First-principles data

rVV10 predicts that BiSbSe2Cl2 (space group Pm) has a Hill-averaged shear modulus G_H of 11.76 GPa, an aggregate Young's modulus Y (VRH) of 30.43 GPa, a formation energy referenced to the P21/m phases of SbSeCl and BiSeCl of -0.836 meV per atom and an isotropic Poisson ratio (VRH) of 0.294.
PBEsol predicts that an Ag-for-Al substitution in MoSi2-type Au₂Al (substitution level 1/9) has an average DOS within approximately ±0.4 eV of the Fermi level of 0.250 states/eV per atom.
r2SCAN predicts that Pt₃Ag₇ (space group #25) has a formation energy per atom of 0.00 eV per atom.
PBEsol predicts that ordered Cd₀.₇₅Zn₀.₂₅S₀.₇₅Te₀.₂₅ (space group #156) (remark: without LO-TO splitting) has a highest Γ-point phonon frequency of 315 1/cm.
WC gives Nb₂TaV₂Al (space group #12) (remark: doubtful: it includes the strain energy of another functional's geometry) a formation energy per atom of -0.06 eV per atom.
PBEsol+DMFT gives Mg₆Ni₂Ag (space group #12) a maximum dynamically screened moment of a d shell in the paramagnetic state of 0.056 μ_B, a largest instantaneous d-shell magnetic moment of 0.848 μ_B and a ratio of the quasiparticle effective mass to the band mass of 1.125.
HSE12s predicts that a (10-10)-oriented surface of Sc₃Ru₃BP₂ (space group #189) (t_film = 22.6 Å) has an average DOS within approximately ±0.2 eV of the Fermi level of 0.213 states/eV per atom.
MGGAC gives a (100)-oriented surface of ordered Mg₀.₂Hg₀.₈Se₀.₂Te₀.₈ (space group #44) (t_film = 6.8 Å) a CBM depth below vacuum of 3.86 eV.
WC gives ordered Ga₀.₅Al₁.₅NAs (space group #6) an average DOS within approximately ±0.4 eV of the Fermi level of 0.051 states/eV per atom.
LMBJ predicts that ordered Mg₀.₁₂₅Cd₀.₅Zn₀.₃₇₅S (space group #8) has a calculated maximum gap around the Fermi energy of 3.051 eV and a calculated energy gap between occupied and unoccupied states of 3.051 eV.
LDA predicts that a 2D slab of ordered MoS₁.₅Se₀.₅ (space group #26) (thickness of 3 layers) has a calculated smallest valence-to-conduction band gap at the same k-point of 0.953 eV.
r2SCAN gives a Ta-for-Al substitution in rhombohedral perovskite BiAlO₃ (substitution level 1/8) a substitutional energy of 2.61 eV.